Simulation summary

DFT-PBEsol run on BaMnAu2 (space group P4/mmm) finished: density of states within about 0.2 eV of the Fermi level = 0.663 states/eV per atom, mean Fermi velocity = 4.821 10⁵ m/s, spin polarisation near the Fermi level = -42.84 %, largest spin moment on one atom = 3.962 μB
HSE06@PBE run on Zn4TeSSe2 (space group P3m1, No. 156), +2% isotropic strain within the (0001) plane finished: theoretical band gap = 1.26 eV
DFT (r2SCAN) run on ZnP4 (zinc tetraphosphide) (space group P2_1/c, No. 14) (remark: doubtful: the gap is so narrow that the bands may be inverted) finished: electron effective mass = 0.39 m_e
vdW-DF-cx run on CdZnAl4O8 (space group F-43m, No. 216) (remark: doubtful) finished: hole mass (harmonic mean over directions) = 0.890 m_e
DFT-PBE run on Ti4CoSb2 (space group I4/mcm) finished: formation energy = -0.49 eV/atom
SCAN run on Fe2MnNi (space group P2/m) finished: density of states within about 0.2 eV of the Fermi level = 0.958 states/eV per atom, mean Fermi velocity = 2.505 10⁵ m/s, spin polarisation near the Fermi level = -32.43 %, largest spin moment on one atom = 3.012 μB
HSE06@PBE run on BN (boron nitride), 2D form, biaxially strained in plane by +0.75% finished: theoretical band gap = 5.66 eV
rigid-ion Morse (force field) run on ordered Sn0.75Ge0.25O2 (space group Pmmm, No. 47), applied [001]–[010] shear of +0.75% finished: energy relative to the unstrained cell = 0.138 meV/atom, shear stress = 0.514 GPa